Calculated properties

Compound	System	Method	Remark	Ni 2p3/2 relative binding energy (substrate line set to zero) [eV]
bare, unpassivated NiSi(010) (space group No. 62, Pnma setting, b shortest)	surface Ni atom (bonded to 5 Si, and to Ga of the adsorbate; 0.1 Å above the adsorbate-free surface's top heavy atom) beside reacted GaMe3 (split into CH3Ga (on Ni and Si) and 2 × CH3 (on Si)), surface coverage 0.89 nm⁻²	RPBE ΔSCF on r2SCAN+rVV10 geometries	its lab check passed, but had no case like this; the thin slab distorts; the surface is metastable, as it has a lower form; other products may be lower	-0.63